Calculated properties

Compound, System, Method, Remark, E_vac − E_CBM [eV]
SnGeSe2, "sheet, +2% uniaxial strain along a shortest lattice vector, other dimensions held", HSE, "doubtful: the k-points may have missed a band edge, or a crossing of bands", 3.53
Sb2SeTe2, nanosheet, GGA-PBEsol, doubtful, 4.66
GeSe (germanium monoselenide), "nanosheet, uniaxially strained by +3% along a shortest lattice vector, transverse dimensions unchanged", revTPSS, -, 3.52
ordered HfPtSe1.5S2.5, "nanosheet, biaxially strained in plane by +0.75%", r2SCAN+rVV10, -, 4.81
WSTe, "nanosheet, biaxially strained in plane by -1%", GGA-PBEsol, doubtful, 3.07
MoSeTe, "nanosheet, biaxially strained in plane by +2.4%", GGA-PBEsol, -, 4.09
ordered InSe0.5S0.5, nanosheet, r²SCAN, doubtful, 4.45
GaBCO, "nanosheet, with the lattice vectors of AlBCO", HSE, doubtful, 4.18
AlN (aluminum nitride), "nanosheet, uniaxially strained by +1.6% along a shortest lattice vector, transverse dimensions unchanged", GGA-PBE, -, 2.49
Bi5SbSeTe8, nanosheet, GGA-PBE, -, 4.54
ordered W0.5Mo0.5O3, nanosheet, r²SCAN, doubtful, 6.99
B2PN, "sheet, -0.8% uniaxial strain along a shortest lattice vector", GGA-PBE, -, 3.15